r2SCAN gives an In atom (neighbours O at 2.05, 2.06, 2.12, 2.16 and 2.20 Å; nearest metal Zn at 3.10 Å; 5.12 Å from the defect) at an O vacancy (charge +1; the missing O was bonded to 1 Ga and 2 Zn; nearest metals Ga at 1.5 Å, Zn at 1.8 Å, Zn at 2.1 Å, Zn at 3.4 Å and Ga at 3.6 Å) in InGaZnO₄ (amorphous, low density, 5.24 g/cm³) (remark: not checked against measurements; a learned potential made the glass; this method's Ga and In couplings were 30 to 70% too small in two measured radicals; the isotropic part lacks core polarization; this form is never the stable one in HSE06) a ¹¹⁵In Fermi contact hyperfine coupling of 99.0 MHz, a weakest principal hyperfine coupling to the indium-115 nucleus of 96.0 MHz, a ¹¹⁵In hyperfine interaction along the principal axis of second-strongest coupling of 97.0 MHz and a strongest principal hyperfine coupling to the indium-115 nucleus of 104 MHz.